DFT results

cubic Pt (platinum) (space group Fm-3m), interstitial nitrogen (N_i) diffusion, at the highest saddle for diffusion in three dimensions, N next to 4 Pt by r²SCAN (remark: run without spin, though r2SCAN would give the crystal moments) → d_min(N-Pt) 1.88 Å, separation of the nitrogen atom from the closest ideal N-neighboring platinum lattice site 1.53 Å, site-to-site distance d for the N jump 1.26 Å